Computed values

DFT-PBEsol gives Mg(i) in gallium(III) phosphide (defect charge of +2) a Mg-P bond length (4 nearest P atoms) of 2.44 angstrom, a Mg–P stretching force constant for the 4 nearest P neighbors of 5.0 eV/Å², a Mg-Ga bond length (6 nearest Ga atoms) of 2.86 angstrom and a Mg–Ga stretching force constant for the 6 nearest Ga neighbors of 2.2 eV/Å².